Simulation summary

Calculations on Ta7WGe8As8 (P4mm) with r²SCAN yield an E_form of -0.32 eV atom⁻¹.
Calculations on CaCo2Zn2 (I4/mmm) with r²SCAN yield an E_form of 0.10 eV atom⁻¹.
With r²SCAN, we obtain for Nd2PdPtO5 (P2/m) an E_form of -2.34 eV atom⁻¹.
With r²SCAN+rVV10, we obtain for NaCu3S2 (P-3m1) an E_form of -0.45 eV atom⁻¹.
With r²SCAN, we obtain for MgBeSi2N4 (Pmn21) an E_form of -1.32 eV atom⁻¹.
With r²SCAN, we obtain for Zr2AsTe (P63/mmc) an E_form of -1.19 eV atom⁻¹.
Calculations on Sr3Hg3Sb4 (P2/m) with r²SCAN yield an E_form of -0.69 eV atom⁻¹.
With r²SCAN, we obtain for Mo3Si4 (I4/mmm) an E_form of -0.41 eV atom⁻¹.